{"compound": "FeTe2Ti", "space_group": "Pmna", "method": "r2SCAN+rVV10", "average volume of iron atoms by Bader partitioning [Å^3]": 13.3, "average volume of titanium atoms by Bader partitioning [Å^3]": 11.5, "average volume of tellurium atoms by Bader partitioning [Å^3]": 35.9}
{"compound": "SiSr2Zn7", "space_group": "P-4m2", "method": "r²SCAN", "λ_dip (reflectance) [nm]": 440, "reflectance at the dip [%]": 49}
{"compound": "Ba5Sb5As2", "space_group": "C2/m", "method": "r2SCAN+rVV10", "theoretical bandgap energy [eV]": 0.0}
{"compound": "Cs5InP4Se12", "space_group": "P42/m", "method": "r2SCAN+rVV10", "nearest-neighbour P–Se distance [angstrom]": 2.13, "nearest-neighbour In–Se distance [angstrom]": 2.67, "nearest-neighbour Cs–Se distance [angstrom]": 3.64}
{"compound": "C14 Laves phase CaLi2", "method": "r²SCAN", "average QTAIM charge of Ca [e]": -0.60}
{"compound": "Ce2Li3MnSe6", "space_group": "C2/m", "method": "r²SCAN", "formation energy from the elements [eV atom⁻¹]": -1.6}
{"compound": "B4MoW3", "space_group": "Imm2", "method": "r²SCAN", "atomic volume [Å^3/atom]": 10}
{"compound": "LiRb3S8U3", "space_group": "R-3m", "method": "r2SCAN+rVV10", "nearest-neighbour U–S distance [angstrom]": 2.69, "nearest-neighbour Li–S distance [angstrom]": 2.80, "nearest-neighbour Rb–S distance [angstrom]": 3.28}
{"compound": "C6H8Cl2N4S2", "space_group": "P21/c", "method": "r2SCAN+rVV10", "average volume of carbon atoms by Bader partitioning [Å^3]": 9.1, "average volume of hydrogen atoms by Bader partitioning [Å^3]": 3.5, "average volume of nitrogen atoms by Bader partitioning [Å^3]": 14.1, "average volume of sulfur atoms by Bader partitioning [Å^3]": 22.3, "average volume of chlorine atoms by Bader partitioning [Å^3]": 33.6}
{"compound": "As2AuIn", "space_group": "C2/m", "method": "r²SCAN", "shear modulus [GPa]": 28.9, "tensile modulus [GPa]": 74.6, "Poisson's ratio": 0.29, "density [g/cm3]": 8.57, "B [GPa]": 55.5, "universal anisotropy index (5G_V/GR + KV/KR − 6)": 1.6}
{"compound": "Ca2MnP2", "space_group": "Ibam", "method": "r²SCAN", "atomic volume [Å^3/atom]": 22}
{"compound": "Ca5Pd6Sn6", "space_group": "Im-3m", "method": "r²SCAN", "formation energy from the elements [eV atom⁻¹]": -0.8}